DFT results

A Ga atom (bonded to 4 O; 2.97 Å from the defect) at interstitial H (charge -1; as H on metal; nearest metals Zn at 1.7 Å, Zn at 1.8 Å, Ga at 3.0 Å, Ga at 3.0 Å and Zn at 3.2 Å) in non-crystalline InGaZnO4 was studied in LAK on r²SCAN geometries (remark: such values missed their lab check; a learned potential made the glass; usually not the lowest form at this charge), where its C_Q(⁷¹Ga) equals 14.0 MHz.